- Ti5Ru4Cu (P4/mmm): DFT (r2SCAN) closest Ti–Ru contact distance 2.64 Å, closest Ti–Cu contact distance 2.66 Å